First-principles data

With HSE06 (partly with r2SCAN force constants) + T-matrix and Boltzmann transport, we obtain for Pt on Si's site in 4H-SiC [P63mc] (4H polytype, hexagonal (h) Si site, charge +2, no free-carrier scattering, 1e20 defects/cm³) (remark: the same calculation in r2SCAN missed its lab check on dopants that give free carriers; the defect's scattering is probably a little low; from a small supercell, whose images affect the defect strongly) an average defect scattering rate of 2 THz phonons from the force-constant difference alone of 0.081 ns⁻¹, an average defect scattering rate of 3 THz phonons from the force-constant difference alone of 0.43 ns⁻¹, an average defect scattering rate of 4 THz phonons from the force-constant difference alone of 1.5 ns⁻¹, an average defect scattering rate of 6 THz phonons from the force-constant difference alone of 13 ns⁻¹, an average defect scattering rate of 8 THz phonons from the force-constant difference alone of 120 ns⁻¹ and an average defect scattering rate of 12 THz phonons from the force-constant difference alone of 68 ns⁻¹.